Relaxed structures from a DFT study of Au on Al's site at the Sb core of the 90° Shockley partial in AlSb (F-43m)

They can include metastable forms and reference structures, such as a clean host or a free molecule. Learned potentials proposed many of the starting structures, and made any amorphous part.

The defect in the dipole's cell (Al287AuSb288, charge -2), relaxed in r2SCAN:
576
Lattice="21.3824 -21.4636 0.0156 23.9224 21.4636 -0.0279 0 0 17.4789" pbc="T T T"
Sb 22.246 -18.338 0.012
Al 24.744 -17.435 0.014
Sb 24.636 -14.758 0.009
Sb 17.073 -14.743 0.01
Al 19.598 -13.851 0.01
Sb 11.961 -11.163 0.019
Sb 19.564 -11.168 0.009
Sb 27.093 -11.155 0.002
Al 22.09 -10.28 0.007
Sb 22.125 -7.601 0.008
Sb 29.628 -7.616 0.003
Al 9.371 -6.665 0.017
Al 17.095 -6.687 0.001
Al 24.65 -6.701 0.006
Al 32.14 -6.735 0.024
Sb 32.216 -4.071 0.035
Sb 9.276 -3.985 0.018
Sb 24.777 -4.023 0.004
Al 4.171 -3.118 0.014
Al 19.793 -3.125 0.002
Al 27.307 -3.115 0.001
Sb 20.167 -0.465 -0.001
Al 1.23 0.453 0.027
Sb 23.039 3.122 0.001
Sb 30.737 3.097 -0.013
Sb 38.59 3.093 0.016
Sb 15.64 3.262 -0.006
Al 25.583 4.028 0.006
Al 41.102 4.035 -0.015
Al 18.134 4.08 0.005
Sb 18.208 6.735 0.01
Sb 25.699 6.707 0.004
Sb 33.329 6.672 0.019
Al 20.71 7.614 0.004
Al 28.24 7.592 0.013
Al 35.873 7.588 0.003
Sb 13.216 10.254 -0.011
Sb 20.73 10.28 0.008
Sb 28.271 10.277 0.003
Al 15.718 11.132 0.034
Al 23.234 11.185 -0.001
Al 30.803 11.179 0.016
Sb 23.189 13.861 -0.005
Sb 30.771 13.866 -0.003
Al 18.177 14.679 -0.008
Al 25.699 14.759 -0.009
Sb 25.581 17.436 -0.018
Al 20.533 18.318 -0.018
Sb 3.782 -0.452 0.095
Al 8.661 0.433 0.062
Al 33.353 3.963 0.114
Sb 15.684 13.789 0.084
Al 34.732 -3.184 0.198
Al 15.097 0.674 0.32
Sb 35.169 -0.59 0.806
Al 12.733 0.664 1.402
Sb 37.88 -0.663 1.905
Sb 13.322 -3.887 2.019
Al 13.262 -6.592 2.117
Sb 31.358 -0.544 2.145
Al 26.485 0.451 2.118
Sb 11.943 3.173 2.058
Al 7.069 4.079 2.14
Al 9.479 7.637 2.121
Sb 18.481 -18.324 2.191
Al 20.991 -17.425 2.197
Sb 20.87 -14.75 2.193
Sb 28.368 -14.724 2.17
Al 15.761 -13.867 2.194
Al 23.382 -13.86 2.191
Sb 15.759 -11.166 2.188
Sb 23.34 -11.186 2.189
Sb 30.832 -11.177 2.168
Al 18.296 -10.27 2.196
Al 25.848 -10.284 2.19
Al 33.351 -10.347 2.185
Al 10.696 -10.229 2.211
Sb 33.337 -7.703 2.192
Sb 18.335 -7.582 2.202
Sb 25.872 -7.616 2.188
Sb 10.708 -7.513 2.199
Al 20.878 -6.699 2.195
Al 28.384 -6.734 2.183
Sb 28.477 -4.07 2.181
Sb 5.492 -3.992 2.207
Sb 21.012 -4.019 2.201
Al 38.237 -3.288 2.192
Al 30.974 -3.163 2.194
Al 15.969 -3.065 2.161
Al 23.558 -3.113 2.187
Al 8.019 -3.038 2.243
Sb 23.915 -0.448 2.171
Al 19.046 0.443 2.22
Al 42.78 0.469 2.155
Sb 4.609 3.117 2.181
Sb 19.303 3.117 2.191
Sb 26.857 3.119 2.175
Al 37.159 3.929 2.188
Al 21.816 4.023 2.191
Al 29.449 3.979 2.189
Al 14.389 4.151 2.15
Sb 37.157 6.648 2.175
Sb 21.935 6.699 2.189
Sb 29.521 6.678 2.187
Sb 14.456 6.792 2.186
Al 16.969 7.609 2.194
Al 24.451 7.608 2.189
Al 32.079 7.561 2.232
Sb 16.976 10.263 2.21
Sb 24.488 10.289 2.186
Sb 32.094 10.275 2.199
Al 19.472 11.162 2.192
Al 27.01 11.19 2.186
Sb 19.426 13.828 2.191
Sb 26.98 13.874 2.18
Al 21.916 14.744 2.18
Al 29.504 14.788 2.185
Sb 21.794 17.416 2.168
Al 24.281 18.329 2.164
Sb 23.924 21.001 2.171
Al 35.82 -6.807 2.304
Sb 16.551 -0.446 2.255
Al 5.105 0.461 2.252
Sb 34.595 3.071 2.292
Sb 35.76 -4.161 2.436
Sb 7.707 -0.365 2.412
Au 33.735 0.574 2.778
Sb 12.774 -0.402 3.934
Al 30.123 0.425 4.242
Al 38.869 0.44 4.199
Sb 14.506 -7.514 4.339
Al 12.164 -2.998 4.264
Sb 27.596 -0.463 4.345
Sb 41.474 -0.457 4.28
Sb 15.557 3.112 4.314
Sb 38.555 3.111 4.345
Al 41.089 4.021 4.341
Al 10.741 4.121 4.267
Sb 10.725 6.776 4.293
Sb 25.56 17.422 4.35
Al 20.533 18.341 4.345
Sb 22.254 -18.335 4.38
Al 24.753 -17.434 4.383
Sb 17.066 -14.757 4.372
Sb 24.63 -14.763 4.376
Al 19.593 -13.863 4.376
Al 27.129 -13.866 4.37
Sb 11.961 -11.18 4.388
Sb 19.565 -11.181 4.374
Sb 27.077 -11.201 4.371
Al 22.09 -10.289 4.374
Al 29.582 -10.324 4.359
Al 14.486 -10.225 4.364
Sb 29.574 -7.675 4.369
Sb 22.129 -7.611 4.373
Al 32.093 -6.873 4.376
Al 17.07 -6.655 4.385
Al 24.649 -6.705 4.371
Al 9.453 -6.54 4.389
Sb 32.074 -4.248 4.361
Sb 39.474 -4.101 4.4
Sb 17.168 -3.966 4.395
Sb 24.775 -4.032 4.369
Sb 9.482 -3.807 4.393
Al 4.143 -3.13 4.379
Al 19.76 -3.106 4.383
Al 27.3 -3.129 4.362
Sb 3.776 -0.459 4.373
Al 15.274 0.426 4.412
Al 1.248 0.46 4.354
Al 22.713 0.452 4.391
Sb 23.053 3.12 4.371
Sb 30.701 3.068 4.388
Sb 8.246 3.258 4.357
Al 18.061 4.007 4.366
Al 25.598 4.024 4.359
Sb 33.324 6.633 4.445
Sb 18.174 6.681 4.376
Sb 25.715 6.709 4.365
Al 13.219 7.646 4.366
Al 20.682 7.581 4.371
Al 28.256 7.606 4.364
Al 35.866 7.566 4.365
Sb 13.21 10.292 4.374
Sb 20.715 10.253 4.371
Sb 28.297 10.301 4.365
Al 15.728 11.119 4.4
Al 23.219 11.169 4.37
Al 30.833 11.225 4.373
Sb 15.705 13.765 4.438
Sb 23.177 13.845 4.364
Sb 30.839 13.934 4.362
Al 18.179 14.698 4.386
Al 25.685 14.747 4.361
Sb 20.153 -0.446 4.455
Al 33.338 3.901 4.452
Al 34.479 -3.244 4.637
Al 8.826 0.668 4.696
Sb 33.961 -0.648 5.16
Al 11.186 0.656 5.78
Sb 31.333 -0.678 6.345
Sb 11.917 3.168 6.434
Sb 15.768 -11.154 6.544
Sb 30.833 -11.183 6.543
Al 13.257 -6.595 6.545
Sb 13.312 -3.886 6.538
Al 30.945 -3.296 6.54
Sb 37.872 -0.509 6.46
Al 26.455 0.471 6.542
Al 42.768 0.457 6.459
Al 14.41 4.039 6.511
Al 21.804 4.009 6.549
Al 29.408 4.015 6.53
Sb 14.441 6.707 6.532
Sb 37.189 6.695 6.548
Al 9.485 7.623 6.495
Al 24.448 7.594 6.548
Al 27.006 11.173 6.549
Sb 26.968 13.854 6.543
Al 21.918 14.747 6.546
Al 29.49 14.761 6.541
Sb 21.799 17.425 6.53
Al 24.289 18.338 6.534
Sb 23.952 21.015 6.51
Sb 18.461 -18.335 6.556
Al 20.978 -17.437 6.563
Sb 20.86 -14.759 6.565
Sb 28.365 -14.718 6.571
Al 23.376 -13.869 6.564
Al 15.79 -13.846 6.556
Sb 23.332 -11.193 6.562
Al 18.305 -10.271 6.557
Al 25.841 -10.294 6.554
Al 33.342 -10.325 6.575
Al 10.696 -10.234 6.571
Sb 33.333 -7.68 6.584
Sb 18.346 -7.59 6.553
Sb 25.859 -7.628 6.559
Sb 10.707 -7.52 6.57
Al 28.372 -6.762 6.556
Al 35.843 -6.85 6.643
Al 20.887 -6.705 6.557
Sb 28.434 -4.104 6.561
Sb 5.465 -4.027 6.554
Sb 21.021 -4.03 6.554
Al 38.205 -3.186 6.561
Al 7.979 -3.062 6.557
Al 23.566 -3.121 6.556
Al 15.925 -3.034 6.602
Sb 23.929 -0.458 6.569
Al 4.891 0.45 6.601
Al 18.832 0.45 6.623
Sb 4.603 3.127 6.556
Sb 19.277 3.107 6.556
Sb 26.834 3.135 6.555
Al 37.268 4.001 6.568
Al 7.072 4.086 6.569
Sb 21.927 6.689 6.554
Sb 29.503 6.704 6.559
Al 16.946 7.581 6.561
Al 32.052 7.6 6.588
Sb 16.967 10.242 6.582
Sb 24.483 10.275 6.551
Sb 32.085 10.301 6.569
Al 19.47 11.135 6.557
Sb 19.438 13.799 6.554
Sb 35.798 -4.209 6.713
Sb 7.379 -0.442 6.652
Sb 34.741 3.068 6.684
Sb 16.22 -0.363 6.771
Al 35.417 0.46 7.036
Sb 11.152 -0.429 8.293
Al 11.793 -3.027 8.624
Al 30.345 0.438 8.612
Al 39.131 0.431 8.593
Al 10.753 4.104 8.631
Sb 22.247 -18.338 8.749
Sb 24.636 -14.757 8.748
Sb 17.067 -14.749 8.747
Al 27.124 -13.817 8.743
Sb 19.561 -11.171 8.749
Sb 27.093 -11.155 8.742
Al 14.494 -10.264 8.734
Al 22.088 -10.281 8.747
Al 29.607 -10.281 8.727
Sb 14.537 -7.568 8.707
Sb 22.124 -7.602 8.749
Sb 29.626 -7.616 8.741
Al 17.092 -6.691 8.741
Al 24.65 -6.702 8.746
Sb 39.468 -4.129 8.72
Sb 17.223 -4.014 8.736
Sb 24.777 -4.023 8.748
Al 19.79 -3.127 8.743
Al 27.306 -3.114 8.738
Sb 20.163 -0.466 8.74
Sb 27.747 -0.453 8.676
Sb 41.647 -0.47 8.681
Al 22.691 0.457 8.728
Sb 8.309 3.122 8.722
Sb 23.037 3.122 8.74
Sb 30.7 3.103 8.709
Sb 38.583 3.08 8.745
Sb 15.64 3.262 8.732
Al 25.58 4.03 8.737
Al 41.102 4.031 8.727
Al 18.134 4.08 8.743
Sb 18.208 6.735 8.746
Sb 25.696 6.709 8.742
Sb 10.717 6.756 8.678
Al 13.224 7.602 8.716
Al 20.71 7.613 8.741
Al 28.236 7.592 8.744
Al 35.87 7.57 8.735
Sb 13.217 10.251 8.726
Sb 20.73 10.279 8.745
Sb 28.269 10.278 8.742
Al 23.234 11.185 8.736
Sb 23.189 13.861 8.731
Sb 30.769 13.867 8.737
Al 18.181 14.675 8.73
Al 25.699 14.759 8.729
Sb 25.582 17.435 8.718
Al 20.539 18.313 8.719
Al 24.745 -17.435 8.753
Al 19.594 -13.854 8.751
Sb 11.957 -11.177 8.76
Al 9.37 -6.665 8.757
Al 32.14 -6.748 8.763
Sb 32.196 -4.076 8.762
Sb 9.276 -3.986 8.758
Al 4.171 -3.117 8.752
Sb 3.783 -0.451 8.831
Al 8.662 0.433 8.8
Al 1.231 0.453 8.761
Al 33.314 3.934 8.809
Sb 33.325 6.647 8.77
Al 15.723 11.117 8.771
Al 30.8 11.18 8.755
Sb 15.694 13.771 8.817
Al 34.721 -3.273 8.949
Al 15.096 0.674 9.057
Sb 35.264 -0.669 9.496
Al 12.733 0.664 10.14
Sb 37.908 -0.667 10.692
Sb 13.32 -3.89 10.758
Sb 11.943 3.172 10.797
Sb 18.486 -18.324 10.929
Al 20.998 -17.422 10.935
Sb 20.872 -14.748 10.932
Sb 28.369 -14.724 10.909
Al 15.75 -13.894 10.934
Al 23.385 -13.856 10.93
Sb 15.747 -11.187 10.928
Sb 23.345 -11.18 10.928
Sb 30.832 -11.179 10.908
Al 33.352 -10.357 10.924
Al 18.288 -10.282 10.936
Al 25.854 -10.276 10.93
Al 10.695 -10.234 10.949
Sb 33.339 -7.712 10.931
Sb 18.33 -7.591 10.942
Sb 25.884 -7.604 10.928
Sb 10.707 -7.517 10.938
Al 20.874 -6.704 10.935
Al 28.398 -6.719 10.923
Al 13.26 -6.596 10.856
Sb 5.491 -3.99 10.945
Sb 21.008 -4.023 10.942
Sb 28.496 -4.044 10.922
Al 38.26 -3.309 10.935
Al 31.013 -3.177 10.945
Al 15.966 -3.066 10.9
Al 23.554 -3.114 10.929
Sb 31.338 -0.501 10.875
Sb 23.904 -0.447 10.915
Al 26.468 0.461 10.857
Al 42.792 0.471 10.885
Sb 4.61 3.117 10.919
Sb 19.302 3.118 10.93
Sb 26.844 3.126 10.915
Al 37.178 3.881 10.931
Al 21.815 4.024 10.93
Al 29.432 3.989 10.922
Al 7.07 4.079 10.879
Al 14.389 4.15 10.89
Sb 37.131 6.608 10.916
Sb 21.933 6.699 10.928
Sb 29.511 6.683 10.926
Sb 14.456 6.79 10.925
Al 9.479 7.634 10.86
Al 16.971 7.603 10.934
Al 24.448 7.61 10.927
Sb 16.98 10.255 10.949
Sb 24.486 10.29 10.925
Sb 32.092 10.272 10.938
Al 19.474 11.158 10.931
Al 27.009 11.19 10.925
Sb 19.431 13.825 10.929
Sb 26.979 13.874 10.919
Al 21.921 14.74 10.918
Al 29.502 14.791 10.923
Sb 21.799 17.412 10.905
Al 24.286 18.328 10.901
Sb 23.932 21 10.905
Al 35.835 -6.857 11.042
Al 8.018 -3.038 10.981
Sb 16.547 -0.447 10.995
Al 19.041 0.444 10.958
Al 5.107 0.461 10.989
Al 32.069 7.559 10.967
Sb 34.53 3.031 11.057
Sb 35.794 -4.209 11.167
Sb 7.709 -0.365 11.151
Al 33.792 0.441 11.412
Sb 12.772 -0.402 12.673
Al 12.163 -2.998 13.003
Sb 41.51 -0.461 13.017
Al 30.11 0.448 13.02
Al 38.921 0.447 12.984
Al 10.741 4.12 13.007
Sb 10.725 6.775 13.033
Sb 22.258 -18.334 13.117
Al 24.757 -17.432 13.121
Sb 17.067 -14.757 13.114
Sb 24.632 -14.761 13.115
Al 19.596 -13.861 13.115
Al 27.131 -13.864 13.109
Sb 11.959 -11.186 13.126
Sb 19.566 -11.18 13.114
Sb 27.08 -11.198 13.11
Al 22.092 -10.287 13.113
Al 29.584 -10.323 13.098
Al 14.485 -10.231 13.103
Sb 29.578 -7.672 13.109
Sb 22.132 -7.61 13.112
Sb 14.504 -7.519 13.078
Al 32.099 -6.886 13.117
Al 17.068 -6.658 13.123
Al 24.653 -6.702 13.111
Al 9.451 -6.539 13.127
Sb 32.091 -4.254 13.112
Sb 39.486 -4.107 13.149
Sb 17.165 -3.969 13.134
Sb 24.78 -4.028 13.108
Sb 9.481 -3.806 13.132
Al 4.143 -3.13 13.119
Al 19.756 -3.107 13.122
Al 27.307 -3.126 13.108
Sb 3.781 -0.459 13.111
Sb 27.593 -0.454 13.079
Al 1.255 0.461 13.089
Al 22.702 0.455 13.132
Sb 15.557 3.112 13.054
Sb 23.051 3.123 13.112
Sb 30.675 3.088 13.139
Sb 38.564 3.109 13.099
Sb 8.245 3.258 13.096
Al 18.061 4.006 13.107
Al 25.595 4.029 13.106
Al 41.101 4.024 13.08
Sb 18.174 6.68 13.119
Sb 25.711 6.714 13.107
Al 13.22 7.643 13.106
Al 20.682 7.58 13.112
Al 28.251 7.607 13.11
Al 35.872 7.559 13.113
Sb 13.212 10.288 13.114
Sb 20.715 10.252 13.111
Sb 28.295 10.302 13.105
Al 15.733 11.105 13.141
Al 23.219 11.168 13.111
Al 30.829 11.23 13.11
Sb 23.178 13.844 13.105
Sb 30.837 13.937 13.099
Al 18.187 14.691 13.126
Al 25.686 14.746 13.1
Sb 25.561 17.421 13.089
Al 20.547 18.333 13.086
Sb 20.145 -0.446 13.194
Al 15.272 0.426 13.152
Sb 33.323 6.637 13.179
Sb 15.716 13.749 13.184
Al 33.308 3.923 13.259
Al 34.517 -3.303 13.35
Al 8.825 0.668 13.436
Sb 34.019 -0.682 13.892
Al 11.185 0.656 14.52
Sb 31.361 -0.666 15.08
Sb 37.905 -0.514 15.206
Al 42.791 0.462 15.203
Sb 11.916 3.168 15.173
Al 9.485 7.623 15.235
Sb 23.967 21.015 15.247
Sb 18.467 -18.333 15.295
Al 20.984 -17.434 15.301
Sb 20.864 -14.756 15.303
Sb 28.365 -14.718 15.311
Al 23.379 -13.866 15.302
Al 15.792 -13.846 15.3
Sb 15.769 -11.153 15.284
Sb 23.335 -11.19 15.301
Sb 30.833 -11.184 15.282
Al 18.306 -10.27 15.297
Al 25.844 -10.29 15.293
Al 33.343 -10.327 15.315
Al 10.697 -10.232 15.309
Sb 33.334 -7.682 15.327
Sb 18.347 -7.589 15.291
Sb 25.865 -7.622 15.298
Sb 10.707 -7.518 15.307
Al 28.38 -6.755 15.298
Al 20.887 -6.704 15.296
Al 13.257 -6.594 15.283
Sb 28.451 -4.093 15.3
Sb 5.465 -4.027 15.295
Sb 21.021 -4.029 15.29
Sb 13.311 -3.886 15.277
Al 30.971 -3.299 15.298
Al 38.21 -3.191 15.306
Al 7.978 -3.062 15.297
Al 23.565 -3.12 15.294
Al 15.924 -3.034 15.341
Sb 23.926 -0.456 15.301
Al 4.89 0.45 15.342
Al 26.452 0.474 15.286
Sb 4.602 3.127 15.297
Sb 19.277 3.108 15.297
Sb 26.834 3.137 15.298
Al 14.41 4.039 15.251
Al 21.803 4.01 15.292
Al 29.411 4.013 15.318
Al 37.27 4.002 15.322
Al 7.071 4.086 15.309
Sb 14.44 6.707 15.273
Sb 21.927 6.69 15.295
Sb 29.503 6.704 15.302
Sb 37.19 6.696 15.296
Al 16.946 7.581 15.304
Al 24.447 7.595 15.293
Al 32.05 7.608 15.333
Sb 16.967 10.242 15.329
Sb 24.483 10.276 15.293
Sb 32.084 10.307 15.3
Al 19.47 11.134 15.298
Al 27.006 11.173 15.291
Sb 19.439 13.798 15.298
Sb 26.968 13.854 15.283
Al 21.92 14.746 15.288
Al 29.49 14.761 15.281
Sb 21.802 17.423 15.276
Al 24.292 18.337 15.275
Al 35.842 -6.848 15.375
Sb 7.378 -0.442 15.393
Al 18.83 0.451 15.364
Sb 34.742 3.063 15.439
Sb 35.801 -4.208 15.462
Sb 16.218 -0.363 15.511
Al 35.47 0.456 15.816
Sb 11.152 -0.429 17.034
Al 39.152 0.443 17.344
Sb 14.54 -7.561 17.445
Al 11.794 -3.027 17.364
Sb 27.756 -0.458 17.398
Sb 41.662 -0.464 17.414
Al 30.365 0.431 17.418
Al 10.753 4.104 17.371
Sb 10.717 6.757 17.417
Al 27.124 -13.818 17.482
Al 14.499 -10.255 17.474
Al 29.607 -10.28 17.466
Sb 39.465 -4.128 17.468
Sb 17.225 -4.011 17.475
Al 22.696 0.456 17.468
Sb 8.309 3.122 17.462
Al 13.224 7.605 17.457
